Computed values

Calculations on Pb3SnO6 (R-3, rhombohedral) (+1% [11-20] uniaxial strain) with r2SCAN yield a static relative permittivity of 59.4. With PBEsol, we obtain for BaSrCaFeO5 (Imm2, orthorhombic) (remark: doubtful) an average volume per atom of 13.5 Å3/atom.